DFT results

monoclinic Ca₃Ir₂Ge₄ (space group C2/m), (010) surface, 4.3 Å slab; DFT-PBEsol; surface energy 1.12 J/m²
tetragonal VCu₂ (space group I4/mmm), (001) surface, 11.3 Å slab; DFT-r2SCAN; surface energy 1.87 J/m²
rhombohedral ordered MgSe₀.₅Te₀.₅ (space group R3̄m), (101̄0) surface, 10.4 Å slab; DFT-HSE06; surface energy 0.71 J/m²
Pt2Ni3Sn4 (space group P3m1), (11-20) surface, 8.3 Å film; vdW-DF3-opt2 (remark: doubtful: it includes the strain energy of another functional's geometry); surface energy 1.28 J/m²
tetragonal Nb₂MnSi₂ (space group P4/mbm), (100) surface, 9.5 Å slab; DFT-r2SCAN (remark: not the ground state); surface energy 2.68 J/m²
tetragonal CrAl₂ (space group I4₁/amd), (001) surface, 5.8 Å slab; DFT-HSE06 (remark: doubtful: it includes the strain energy of another functional's geometry); surface energy 1.26 J/m²
Y2ScAlO6 (space group P21/c), (010) surface, 11.1 Å film; WC (remark: doubtful: it includes the strain energy of another functional's geometry); surface energy 1.52 J/m²
trigonal IrNi₂Sb₆ (space group P3̄1m), (112̄0) surface, 6.6 Å slab; DFT-r2SCAN; surface energy 1.10 J/m²
MoRu4Al3 (space group I4/mmm), (100) surface, 10.6 Å film; r2SCAN+SOC (remark: doubtful: it includes the strain energy of another functional's geometry); surface energy 2.64 J/m²
hexagonal Fr₃As (space group P6₃/mmc), (0001) surface, 5.7 Å slab; DFT-HSE06 (remark: doubtful: it includes the strain energy of another functional's geometry); surface energy 0.13 J/m²
orthorhombic Sr₆Zn₅Al (space group Cmmm), (100) surface, 8.1 Å slab; DFT-PBEsol; surface energy 0.64 J/m²
MgScNi (space group Cmcm), (001) surface, 5.7 Å film; DFT-HSE06 (remark: doubtful: it includes the strain energy of another functional's geometry); surface energy 1.29 J/m²
CaLaSe2 (space group I41/amd), (001) surface, 17.8 Å film; DFT-HSE06 (remark: doubtful: it includes the strain energy of another functional's geometry); surface energy 0.44 J/m²
trigonal BaRuPtO₆ (space group P312), (112̄0) surface, 7.9 Å slab; DFT-PBEsol; surface energy 0.88 J/m²
CuBiSF2 (space group Cmcm), (100) surface, 5.8 Å film; DFT-PBEsol; surface energy 0.48 J/m²
Au5Ag4Zn4 (space group I4/m), (110) surface, 7.1 Å film; DFT-PBEsol; surface energy 1.17 J/m²